{"formula": "WGeSi", "sg": "C2/m, No. 12", "case": "Sb incorporated on the Ge sublattice (Sb_Ge), 1-in-12 replacement", "xc": "DFT (PBE)", "remark": "doubtful: it includes the strain energy of another functional's geometry", "ΔE_sub [eV]": 1.67}
{"formula": "HfZrSi2O8", "sg": "I-4m2, No. 119", "xc": "r2SCAN meta-GGA", "remark": "doubtful: it includes the strain energy of another functional's geometry", "ΔE_f [eV per atom]": -3.49}
{"formula": "Ga2AlBAs4(11-20) slab", "sg": "P3m1, No. 156", "case": "film 7.7 angstroms in thickness", "xc": "r2SCAN meta-GGA", "remark": "doubtful: it includes the strain energy of another functional's geometry", "specific surface energy [J/m²]": 0.49}
{"formula": "Ta3NbAs6P2", "sg": "Cm, No. 8", "xc": "MACE-MPA-0 (machine-learned potential)", "isotropic shear modulus μ (Hill approximation) [GPa]": 76.91, "Hill Young's modulus E_H [GPa]": 196.6, "highest phonon frequency at q = 0 for the cell used in the calculation [cm-1]": 295.4, "Nb2As3P–Ta2As3P mixing energy (C2/m endmembers as reference) [meV atom⁻¹]": -4.297}
{"formula": "Tl4HF3", "case": "two-dimensional crystal", "xc": "revPBE", "remark": "doubtful", "EA [eV]": 2.18}
{"formula": "NiAl3(010) slab", "sg": "C2/m, No. 12", "case": "film 8.3 angstroms in thickness", "xc": "DFT (PBEsol)", "specific surface energy [J/m²]": 1.31}
{"formula": "In4P3N", "sg": "P-43m, No. 215", "case": "neutral N vacancy defect (v_N), simulation box of 32 atoms", "xc": "DFT (PBEsol)", "density of states within about 0.4 eV of the Fermi energy [states/eV per atom]": 0.123}
{"formula": "MgSnN2(11-20) slab", "sg": "R3m, No. 160", "case": "film 5.1 angstroms in thickness", "xc": "DFT (PBE)", "ionization potential (IP) [eV]": 4.60}
{"formula": "ScAg2", "case": "(100) thin film, ~7 Å thick, outermost Ag replaced by Mg", "xc": "DFT (PBE)", "calculated bandgap [eV]": 0.00}
{"formula": "InScO3", "sg": "R32, No. 155", "case": "neutral Sc vacancy defect (v_Sc), simulation box of 40 atoms", "xc": "DFT (PBE)", "average outward relaxation of the first-neighbor shell around the defect [Å]": 0.227, "maximum atomic displacement in the host lattice [Å]": 0.315}
{"formula": "NbP", "sg": "I41md", "case": "(110) surface, 7.0 Å film", "xc": "DFT (PBEsol)", "E_vac − E_F [eV]": 4.00}
{"formula": "ordered GaTe0.5Se0.5", "sg": "Cm, No. 8", "case": "two-dimensional crystal, 3-layer-thick film", "xc": "DFT-LDA", "remark": "doubtful", "EA [eV]": 4.08}
{"formula": "LaAu2", "sg": "Imma, No. 74", "case": "neutral La vacancy defect (v_La), 24-atom supercell, La-rich conditions", "xc": "DFT (PBE)", "formation energy E_f [eV]": 3.05}
{"formula": "CdAs(010) slab", "sg": "Pbca, No. 61", "case": "film 11.7 angstroms in thickness", "xc": "PET-OMat-S (machine-learned potential)", "specific surface energy [J/m²]": 0.43}
{"formula": "3C-SiC(110) slab", "case": "H-passivated thin film, t = 4.6 Å", "xc": "vdW-DF", "remark": "doubtful: it includes the strain energy of another functional's geometry", "surface energy referenced to the bulk and molecular H2 [J/m²]": -0.056}
{"formula": "HfPtSe2Te2", "case": "two-dimensional crystal", "xc": "HSEsol", "remark": "doubtful: the cells may differ in a second way, such as a distortion that only some of them made, so their differences needn't come from the stated change", "ionization potential (IP) [eV]": 4.88}
{"formula": "alpha-quartz GeO2(0001) slab", "sg": "P3121, No. 152", "case": "film 9.5 angstroms in thickness", "xc": "LAK", "remark": "doubtful: it includes the strain energy of another functional's geometry", "specific surface energy [J/m²]": 1.05}
{"formula": "Zn3NiTiSiO8", "sg": "R3m, No. 160", "xc": "DFT (PBEsol)", "cell volume per atom [A^3/atom]": 10.0}
{"formula": "4H-SnS2", "case": "two-dimensional crystal, layer number N = 1", "xc": "r2SCAN+rVV10", "ionization potential (IP) [eV]": 7.07, "measured": "SnS2 (P-3m1): ionisation energy = 6.44 eV (single crystal, 300 K, slight surface contamination, possible band bending, XPS)"}
{"formula": "In2S2Se", "sg": "Cc, No. 9", "case": "Br incorporated on the S sublattice (Br_S) (site 2 of 2), 25% Br substitution", "xc": "PBE+D3", "remark": "doubtful", "density of states within about 0.4 eV of the Fermi energy [states/eV per atom]": 0.315}
{"formula": "ordered FeTe0.5Se0.5(11-20) slab", "sg": "R-3m, No. 166", "case": "film 7.3 angstroms in thickness", "xc": "DFT (PBEsol)", "remark": "doubtful", "density of states within about 0.2 eV of the Fermi energy [states/eV per atom]": 1.912}
{"formula": "CsMn2P2(101) slab", "sg": "I4/mmm, No. 139", "case": "film 3.6 angstroms in thickness", "xc": "DFT (PBEsol)", "remark": "doubtful", "density of states within about 0.2 eV of the Fermi energy [states/eV per atom]": 0.389, "spin polarization near the Fermi level [%]": -48.40}
{"formula": "Heusler Ni2MnIn(110) slab", "case": "film 6.4 angstroms in thickness", "xc": "DFT (PBE)", "avg. NN distance r_NN [Å]": 2.540, "extent of the slab's atomic coordinates along the surface normal [Å]": 4.856, "minimum interatomic distance [Å]": 2.471}
{"formula": "ordered Si1.5Sn0.5C", "sg": "P3m1, No. 156", "xc": "r2SCAN meta-GGA", "density of states within about 0.2 eV of the Fermi energy [states/eV per atom]": 0.045}